Simulation summary

PBEsol on r2SCAN+rVV10 geometries gives a freestanding (111)-oriented Hf0.5Zr0.5O2 thin film 5 cation layers thick, cut from the ferroelectric orthorhombic Pca2_1 phase (polarization along c, alternating Hf/Zr cation planes, 45 Å² surface cell with 1 O added per face in a peroxo configuration) (remark: not checked against measurements) an E(parent bulk) − E(monoclinic P21/c bulk) of 55.2 meV per cation and a vacuum level of the positively polarized surface relative to the negatively polarized surface of -1.72 eV.
RPBE on rescaled r2SCAN geometries predicts that a free-standing 2.26 nm thick (110) film of CuAl2 (space group I4/mcm) (21 atomic layers, both faces Al-terminated and cut 1.35 Å above the next Al layer, 300 K, current along [001]) (remark: not checked against measurements) has a ballistic electrical conductance per unit width with a rigid -0.2 eV shift of the Fermi level of 24.3 G₀/nm, a ballistic electrical conductance per unit width with a rigid -0.1 eV shift of the Fermi level of 24.8 G₀/nm, a ballistic electrical conductance per unit width with a rigid +0.1 eV shift of the Fermi level of 23.4 G₀/nm and a ballistic electrical conductance per unit width with a rigid +0.2 eV shift of the Fermi level of 23.8 G₀/nm.
ωB97M-V//ωB97X-D3(BJ) gives gaseous CoCl2(NH2)⁺ (cation of: amidodichlorocobalt) a lowest-energy spin multiplicity of 6.
r2SCAN+rVV10 predicts that an O atom (bonded to H and C) of intact adsorbed HCOOH on bare Ru(0001) slab (adsorbed at an areal density of 0.99/nm²) (remark: at best metastable, as a reacted form is lower) has an oxygen–hydrogen bond length of 1.01 Å, an oxygen–carbon bond length of 1.30 Å and a height above the topmost non-hydrogen atom of the adsorbate-free surface of 3.0 Å.
r²SCAN predicts that an O atom (bonded to 2 Ga and 2 Zn; 3.33 Å from the defect) at interstitial H (charge +1; as a hydroxyl; nearest metals Ga at 2.4 Å, Zn at 2.7 Å, Zn at 2.9 Å, Zn at 2.9 Å and Ga at 3.1 Å) in amorphous InGaZnO4 with a low mass density of 5.24 g cm⁻³ (remark: such values missed their lab check; a learned potential made the glass) has a C_Q(¹⁷O) of 4.37 MHz and a ηQ of 0.75.
ωB97M-V/SMD//B3LYP-D4 with 12 explicit outer waters predicts that the reaction of [Fe(H2O)6]³⁺ with NO2⁻ in water to give [Fe(NO2)(H2O)5]²⁺ and H2O (ligand, in any protonation state: nitrite) (remark: this method missed its lab check; the method's mean absolute error on like measurements is 1.8 log units) has a log₁₀ K_bind (25 °C) of 0.7 and a standard Gibbs free energy change for the reaction at 25 °C of -3.8 kJ mol⁻¹.
r2SCAN+rVV10 predicts that Hf0.25Zr0.75O2 in the tetragonal P42/nmc structure with Sr replacing 3.12% of the cations, charge-balanced by vacancies on 1.56% of the O sites (cell and ions relaxed to zero stress, single Zr24Hf7SrO63 SQS cell) (remark: this method missed its lab check; the tetragonal cell is distorted, and is tetragonal only on average) has a ⟨ε^S⟩, static relative permittivity of 37.5, a smallest principal static relative permittivity, strain-clamped of 27.5, a median principal value of the static relative permittivity tensor, constant strain of 41.8 and a largest principal static dielectric constant at fixed strain of 43.3.
rev-vdW-DF2 predicts that the elementary step HI* → H* + I* over the silicon-terminated (112) facet of tetragonal MoSi2 with oxygen preadsorbed at 14.5 atoms nm⁻² (1.24 nm² surface supercell) (remark: this method missed its lab check on clean surfaces' barriers; the surface itself rearranges; the layer has a lower arrangement that the search missed; may include a further rebuilding of the surface) has a forward activation barrier from the adsorbed reactant of 0.15 eV.
scalar-relativistic r2SCAN predicts that a two-atom system of uncharged Ti and Mo in free space (ΔE = E_pair − ΣE_atom, lowest electronic state identified) (remark: not checked against measurements) has a V(r = 0.25 Å) of 9598.6 eV, a V(r = 0.3 Å) of 6388.6 eV, a V(r = 0.35 Å) of 4301.9 eV, a V(r = 0.4 Å) of 2980.5 eV, a V(r = 0.45 Å) of 2140.6 eV and a V(r = 0.5 Å) of 1573.9 eV.
HSE06 ΔSCF on r2SCAN+rVV10 geometries gives a surface Si atom (bonded to 3 O, and to O of the adsorbate; 1.1 Å below the adsorbate-free surface's top heavy atom) beside reacted acetylacetone (enol) (turned into C6H11O2 (with CH3 from the slab, on Si)) on amorphous SiO2 with 4.1 Si-CH3 groups/nm² (adsorbed at an areal density of 0.69/nm²) (remark: its lab check passed, but had no case like this; one small patch, and a learned potential made the glass; other products may be lower) a Si 2p3/2 core-level binding energy (CLBE, from the surface's pre-adsorption vacuum level, aligned to one measured peak) of 107.98 eV and a Si 2p3/2 BE shift from the substrate signal of -0.12 eV.
optB88-vdW//r2SCAN+rVV10 gives the reaction Ru(EtCp)2 → C14H17Ru* + H* (by C-H scission, on the surface's metal atoms; Ru(EtCp)2 = bis(ethylcyclopentadienyl)ruthenium) at a full inhibitor layer of hexanethiol (bound by HexSH → C6H13S* + ½ H2; 5.6 per nm²), less one molecule per cell, on clean TiN(100) surface (1.78 nm² surface unit cell) (remark: not checked against measurements; from a constrained structure, not a true saddle) an apparent activation energy relative to the separated reactants of 2.48 eV, an Ea from the adsorbed state of 3.37 eV and a ΔETS = ETS(with inhibitor) − ETS(without inhibitor), best site on each surface of 2.27 eV.
optB88-vdW//rev-vdW-DF2 predicts that the reaction SiHCl* → SiH* + Cl* on Rh(211) (remark: the same calculation in rev-vdW-DF2 missed its lab check; no saddle, as the path falls straight to the products; the top lies below the separated reactants or products) has a barrier along the proposed path, relative to the adsorbed reactant of -0.14 eV.
ωB97M-V without VV10//ωB97X-D3(BJ) predicts that gaseous Ir(MeCp)(C4H6) (name: (butadiene)(methylcyclopentadienyl)iridium) (remark: not checked against measurements) has a rotationally averaged electronic polarisability in the static limit of 21.3 Å3.
r2SCAN on r2SCAN+rVV10 geometries gives an unsupported (111) nanosheet of 5 cation layers taken from the cubic P-43m polymorph of HfO2 (with 2 adsorbed H2O per face in a 44 Å² surface unit cell) (remark: the same calculation in r2SCAN+rVV10 missed its lab check; the film left that phase as it relaxed, and what it became depends on the search; the bare film was held to its symmetry) an adsorption energy per H2O relative to the bare film (negative if favorable) of -1.590 eV.
PBEsol on HSE06 geometries gives Ge on N's site in wurtzite AlN (space group P63mc) (charge 0, spin 1/2, about C1 symmetry, nucleus: Ge with 4 Al at 2.24 to 2.28 Å, part of the defect and with the most spin) (remark: the isotropic part lacks core polarization) an a_iso(⁷³Ge) of 5.23 MHz and a ⁷³Ge axial hyperfine parameter b (defined by A∥ = a + 2b) of -30.0 MHz.
HSE06 predicts that La2Ni2In (space group Pbam, orthorhombic) (structure optimized with r2SCAN, axes chosen so that b > a > c) has a mean Fermi velocity vF of 4.35 ×10⁵ m/s.
PBE0-D3(BJ)//ωB97X-D3(BJ) predicts that gaseous CH2FO (name: fluoromethoxy radical) (remark: this method's mean absolute error is over its lab check's limit) has an electron affinity E(optimized neutral) − E(optimized anion) of 2.30 eV.
r2SCAN+rVV10 gives the reaction aniline → NHPh* + H* (by N-H scission, on the surface's metal atoms) on bare tetragonal W2N(001), of the β-Mo2N type (1.46 nm² surface unit cell) (remark: not checked against measurements; the slab has a lower form) a reaction energy to the adsorbed products, relative to the separated reactants of -4.02 eV.
r²SCAN predicts that an O atom (bonded to 1 In, 1 Ga and 1 Zn at 1.83 to 2.03 Å) in amorphous phase of In-Ga-Zn-O with 4:2:3 cation stoichiometry (quenched, defect-free, sample ID 4) (remark: such values missed their lab check; a learned potential made the glass) has a C_Q(¹⁷O) of 4.09 MHz and a ηQ of 0.45.
PBEsol on rescaled r2SCAN geometries predicts that a self-supporting film (orientation (111), thickness 0.41 nm) of copper (Cu) (space group Fm-3m, cubic) (2 ML, T = 300 K, I ∥ [1-21]) (remark: not checked against measurements) has a ballistic electrical conductance per unit width with a rigid -0.2 eV shift of the Fermi level of 5.78 G₀/nm, a ballistic electrical conductance per unit width with a rigid -0.1 eV shift of the Fermi level of 6.37 G₀/nm, a ballistic electrical conductance per unit width with a rigid +0.1 eV shift of the Fermi level of 6.74 G₀/nm and a ballistic electrical conductance per unit width with a rigid +0.2 eV shift of the Fermi level of 6.97 G₀/nm.
r²SCAN predicts that Ti at the Σ9 (221)[1-10] symmetric tilt grain boundary in bcc Mo (one solute atom per 0.89 nm²) (remark: this method missed its lab check) has a ΔE_seg for the most stable segregation site, bulk Mo substitutional reference (negative = attractive) of -0.29 eV.
DD-PBE0 on HSE06 geometries predicts that a N vacancy next to a Si vacancy in β-trisilicon tetranitride (space group P63/m, hexagonal) (charge +1, spin 1, on the N site with 3 Si at a mean 1.73 Å, about C1 symmetry, nucleus: N with 2 Si at 1.64 Å, 3.09 Å from the atom with the most spin) has an isotropic hyperfine parameter A_iso of ¹⁴N of 12.2 MHz, an axial part b of the ¹⁴N hyperfine interaction (A∥ = a_iso + 2b) of 2.41 MHz, a ¹⁴N NQCC of -1.02 MHz and a N↑ − N↓ in the atom's Voronoi cell of 0.118 electrons.
rev-vdW-DF2 predicts that the reaction CH2NH* → CHNH* + H* on Si-terminated IrSi(011) (axes b < a < c) (remark: not checked against measurements) has a ΔE of reaction with adsorbates at infinite separation of -0.22 eV.
r²SCAN predicts that substitutional Pd in carbon (C) (space group Fd-3m, cubic) (charge state +1, 1 unpaired electron) (remark: rough, as its spin state depends on the k-points) has an off-center displacement of Pd of 0.10 Å.
r2SCAN + defect scattering theory gives off-center substitutional C at the Al site in ZrAl (space group Cmcm, orthorhombic) (remark: not checked against measurements) an orientationally averaged specific residual resistivity (dilute limit) of 46.9 μΩ cm per at.%, a specific residual resistivity along the a axis (dilute limit) of 17.9 μΩ cm per at.%, a Δρ0,b/c in the dilute limit of 66.3 μΩ cm per at.% and a c-axis residual resistivity per atomic percent in the dilute limit of 56.5 μΩ cm per at.%.
r²SCAN predicts that the Si-terminated fluorite CoSi2(111) / 4 atomic planes of hcp Ru(0001) / Si-terminated fluorite CoSi2(111) junction (bottom layer first, near-coincidence cell with 7, 13 and 7 surface unit cells, strain no more than 1.3%, twist angles between neighbouring crystals' close-packed directions θ1 = 5°, θ2 = 5°, parallel lead orientations (no twin)) (remark: this method missed its lab check; an idealized interface) has a work of adhesion Wad between the Ru layer and the top CoSi2 layer of 3.89 J m-2.
r2SCAN+rVV10 predicts that (3-aminopropyl)triethoxysilane adsorbed on Si(100)-(2×1), with one Cl on each dimer atom (molecular adsorption, coverage 0.42 nm⁻²) has a Bader charge on the adsorbate (net, positive for electron loss) of 0.05 e and a vacuum-level change caused by the adsorbate of -0.82 eV.
r²SCAN predicts that a Ga atom (neighbours O at 1.78, 1.84, 1.85 and 1.86 Å; nearest metal Zn at 2.81 Å) in amorphous phase of In-Ga-Zn-O with 2:1:2 cation stoichiometry (quenched, defect-free, sample ID 4) (remark: not checked against measurements; a learned potential made the glass) has an initial-state Ga 1s binding energy relative to the average for gallium in the defect-free film of -0.26 eV.
optB88-vdW//r2SCAN+rVV10 gives the reaction O-H* + Mo(NtBu)2(NMe2)2 → O-Mo(NtBu)2(NMe2)* + HNMe2 (Mo(NtBu)2(NMe2)2 = bis(tert-butylimido)bis(dimethylamido)molybdenum) at a full inhibitor layer of ethanol (bound by EtOH + OH* → C2H5O* + H2O; 5.4 per nm²) on amorphous Al2O3 with 7.2 OH per nm² (1.11 nm² cell) (remark: not checked against measurements; a surface atom is drawn up, over an unknown barrier; an unconfirmed saddle; one patch of a glass that a learned potential made; the slab has a lower form) an apparent activation energy relative to the separated reactants of 1.50 eV and a ΔETS = ETS(with inhibitor) − ETS(without inhibitor), best site on each surface of 2.78 eV.
HSE06 gives Ga replacing Zr in zircon (ZrSiO4) (remark: the carriers may be the host's own; a charge may not be stable; a further charge may be stable; not checked against measurements) a lowest stable charge state q of -3 e.
r2SCAN on PBEsol geometries gives randomly located aluminum vacancy defects (V_Al) in Al2Ca (space group Fd-3m, cubic) (c = 5.9/100 per lattice site, or 9% relative to Al sites only) a DOS at EF of 0.47 states/(eV atom).
ωB97M-V//ωB97X-D3(BJ) predicts that the gas-phase ion-pair formation e⁻ + Ru(allyl)Br(CO)2 → Ru(allyl)Br(CO)⁻ + CO⁺ + e⁻ (remark: not checked against measurements) has a thermodynamic threshold energy at 0 K of 13.52 eV.